crystal  theory  remark  result
Ca₄Bi₂O(001) [I4/mmm]/MgF₂(100) [P4₂/mnm]  r2SCAN+rVV10 with HSE06 band edges  -  valence band discontinuity ΔEv (positive if higher in Ca₄Bi₂O) 7.84 eV; conduction band discontinuity ΔEc (positive if higher in Ca₄Bi₂O) -0.868 eV
Cs₂SnCl₆(111) [Fm3̄m]/InN(0001)A [P6₃mc]  r2SCAN+rVV10 with HSE06 band edges  -  valence band discontinuity ΔEv (positive if higher in Cs₂SnCl₆) -2.01 eV; conduction band discontinuity ΔEc (positive if higher in Cs₂SnCl₆) 1.22 eV
Pa-3 RuTe2(111) on P63/mmc MoTe2(0001)  r2SCAN+rVV10 with HSE06 band edges  -  valence band discontinuity ΔEv (positive if higher in RuTe₂) -0.474 eV; conduction band discontinuity ΔEc (positive if higher in RuTe₂) -0.981 eV
Ca₃SiO(100) [Pnma]/AlGaAs₂(100) [P4̄m2] [zincblende (110)]  r2SCAN+rVV10 with HSE06 band edges  -  valence band discontinuity ΔEv (positive if higher in Ca₃SiO) 0.742 eV; conduction band discontinuity ΔEc (positive if higher in Ca₃SiO) -0.454 eV
F-43m BN(110) on I4/mmm La2O2Te(103)  r2SCAN+rVV10 with HSE06 band edges  -  valence band discontinuity ΔEv (positive if higher in BN) -2.76 eV; conduction band discontinuity ΔEc (positive if higher in BN) 0.413 eV
Fm-3m Mg2Ge(110) on Fm-3m Li2S(110), fit 3  r2SCAN+rVV10 with HSE06 band edges  -  valence band discontinuity ΔEv (positive if higher in Mg₂Ge) 2.59 eV; conduction band discontinuity ΔEc (positive if higher in Mg₂Ge) -1.31 eV
Pmn21 Cu2CdSiSe4(010) on R-3m CaUO4(01-12)  r2SCAN+rVV10 with HSE06 band edges  -  valence band discontinuity ΔEv (positive if higher in Cu₂CdSiSe₄) 2.35 eV; conduction band discontinuity ΔEc (positive if higher in Cu₂CdSiSe₄) 0.339 eV
Ca₄Sb₂O(001) [I4/mmm]/TmN(100) [Fm3̄m]  r2SCAN+rVV10 with HSE06 band edges  4f levels left out  valence band discontinuity ΔEv (positive if higher in Ca₄Sb₂O) 0.586 eV; conduction band discontinuity ΔEc (positive if higher in Ca₄Sb₂O) 1.01 eV
Nb₂O₅(111) [C2/c]/LuTaO₄(010) [P2/c]  r2SCAN+rVV10 with HSE06 band edges  -  valence band discontinuity ΔEv (positive if higher in Nb₂O₅) 0.677 eV; conduction band discontinuity ΔEc (positive if higher in Nb₂O₅) -0.924 eV
P-3m1 Ag2BaS2(0001) on R-3m KLuS2(10-14)  r2SCAN+rVV10 with HSE06 band edges  -  valence band discontinuity ΔEv (positive if higher in Ag₂BaS₂) 0.383 eV; conduction band discontinuity ΔEc (positive if higher in Ag₂BaS₂) -0.913 eV
R-3m LaCuO2(01-12) on I-42d CdSnP2(100)  r2SCAN+rVV10 with HSE06 band edges  -  valence band discontinuity ΔEv (positive if higher in LaCuO₂) -0.896 eV; conduction band discontinuity ΔEc (positive if higher in LaCuO₂) 1.72 eV
Hg₂GeSe₄(001) [I4̄]/CdGeAs₂(100) [I4̄2d]  r2SCAN+rVV10 with HSE06 band edges  -  valence band discontinuity ΔEv (positive if higher in Hg₂GeSe₄) -1.42 eV; conduction band discontinuity ΔEc (positive if higher in Hg₂GeSe₄) -0.756 eV
BiInO₃(010) [Pna2₁]/InP(110) [F4̄3m]  r2SCAN+rVV10 with HSE06 band edges  -  valence band discontinuity ΔEv (positive if higher in BiInO₃) -1.25 eV; conduction band discontinuity ΔEc (positive if higher in BiInO₃) 1.21 eV
LaCuOS(001) [P4/nmm]/BaTiO₃(100) [P4mm]  r2SCAN+rVV10 with HSE06 band edges  -  valence band discontinuity ΔEv (positive if higher in LaCuOS) 1.88 eV; conduction band discontinuity ΔEc (positive if higher in LaCuOS) 1.45 eV
P-4m2 InGaAs2(100) [zincblende (110)] on P-3m1 ZrSe2(0001)  r2SCAN+rVV10 with HSE06 band edges  -  valence band discontinuity ΔEv (positive if higher in InGaAs₂) 0.607 eV; conduction band discontinuity ΔEc (positive if higher in InGaAs₂) 0.321 eV
TiO₂(101) [I4₁/amd]/FeAs₂(010) [Pnnm]  r2SCAN+rVV10 with HSE06 band edges  -  valence band discontinuity ΔEv (positive if higher in TiO₂) -2.23 eV; conduction band discontinuity ΔEc (positive if higher in TiO₂) 0.0381 eV
Fm-3m K2Se(110) on P41212 MgAs4(103)  r2SCAN+rVV10 with HSE06 band edges  -  valence band discontinuity ΔEv (positive if higher in K₂Se) -1.37 eV; conduction band discontinuity ΔEc (positive if higher in K₂Se) 0.192 eV
R-3 Y6WO12(11-20) on Fd-3m Si(110)  r2SCAN+rVV10 with HSE06 band edges  -  valence band discontinuity ΔEv (positive if higher in Y₆WO₁₂) -1.91 eV; conduction band discontinuity ΔEc (positive if higher in Y₆WO₁₂) 1.39 eV
Fm-3m LaP(100) on Pm-3m BaSnO3(100)  r2SCAN+rVV10 with HSE06 band edges  -  valence band discontinuity ΔEv (positive if higher in LaP) 3.33 eV; conduction band discontinuity ΔEc (positive if higher in LaP) 0.825 eV
La₂O₃(110) [Ia3̄]/CuGaS₂(101) [I4̄2d]  r2SCAN+rVV10 with HSE06 band edges  -  valence band discontinuity ΔEv (positive if higher in La₂O₃) -1.82 eV; conduction band discontinuity ΔEc (positive if higher in La₂O₃) 0.907 eV
6H SiC(0001)B/MoS₂(0001) [R3m]  r2SCAN+rVV10 with HSE06 band edges  -  valence band discontinuity ΔEv (positive if higher in SiC) -0.245 eV; conduction band discontinuity ΔEc (positive if higher in SiC) 1.26 eV
Pm-3m BaZrO3(110) on P42/nmc ZrO2(001), fit 3  r2SCAN+rVV10 with HSE06 band edges  -  valence band discontinuity ΔEv (positive if higher in BaZrO₃) 0.101 eV; conduction band discontinuity ΔEc (positive if higher in BaZrO₃) -0.912 eV
ZnS(100) [F4̄3m]/Ta₃N₅(110) [Cmcm]  r2SCAN+rVV10 with HSE06 band edges  -  valence band discontinuity ΔEv (positive if higher in ZnS) 0.563 eV; conduction band discontinuity ΔEc (positive if higher in ZnS) 1.73 eV
Pm-3m CsHgF3(110) on Pnma YF3(111)  r2SCAN+rVV10 with HSE06 band edges  -  valence band discontinuity ΔEv (positive if higher in CsHgF₃) 2.57 eV; conduction band discontinuity ΔEc (positive if higher in CsHgF₃) -5.42 eV
MgMoN₂(101̄0) [P6₃/mmc]/CaSnO₃(010) [Pnma]  r2SCAN+rVV10 with HSE06 band edges  -  valence band discontinuity ΔEv (positive if higher in MgMoN₂) 4.33 eV; conduction band discontinuity ΔEc (positive if higher in MgMoN₂) 1.40 eV
Ga₂O₃(100) [C2/m]/BaPdS₂(110) [Cmcm]  r2SCAN+rVV10 with HSE06 band edges  -  valence band discontinuity ΔEv (positive if higher in Ga₂O₃) -3.38 eV; conduction band discontinuity ΔEc (positive if higher in Ga₂O₃) -0.416 eV
CuGaS₂(103) [I4̄2d]/NaH(100) [Fm3̄m]  r2SCAN+rVV10 with HSE06 band edges  -  valence band discontinuity ΔEv (positive if higher in CuGaS₂) 0.845 eV; conduction band discontinuity ΔEc (positive if higher in CuGaS₂) -1.87 eV
CdSe(111)A [F4̄3m]/WS₂(0001) [P6₃/mmc]  r2SCAN+rVV10 with HSE06 band edges  -  valence band discontinuity ΔEv (positive if higher in CdSe) 0.317 eV; conduction band discontinuity ΔEc (positive if higher in CdSe) 0.203 eV
Y₂O₃(110) [Ia3̄]/InAs(110) [F4̄3m]  r2SCAN+rVV10 with HSE06 band edges  -  valence band discontinuity ΔEv (positive if higher in Y₂O₃) -2.27 eV; conduction band discontinuity ΔEc (positive if higher in Y₂O₃) 3.12 eV
Ca₂SnO₄(111) [Pbam]/CuAlO₂(011̄2) [R3̄m]  r2SCAN+rVV10 with HSE06 band edges  -  valence band discontinuity ΔEv (positive if higher in Ca₂SnO₄) -1.60 eV; conduction band discontinuity ΔEc (positive if higher in Ca₂SnO₄) -0.618 eV
MgNb₂O₆(100) [Pbcn]/Ta₃N₅(110) [Cmcm]  r2SCAN+rVV10 with HSE06 band edges  -  valence band discontinuity ΔEv (positive if higher in MgNb₂O₆) -1.91 eV; conduction band discontinuity ΔEc (positive if higher in MgNb₂O₆) 1.04 eV
Cu₂SiS₃(010) [Cc]/K₃AuO(110) [Pm3̄m]  r2SCAN+rVV10 with HSE06 band edges  -  valence band discontinuity ΔEv (positive if higher in Cu₂SiS₃) -0.872 eV; conduction band discontinuity ΔEc (positive if higher in Cu₂SiS₃) 0.227 eV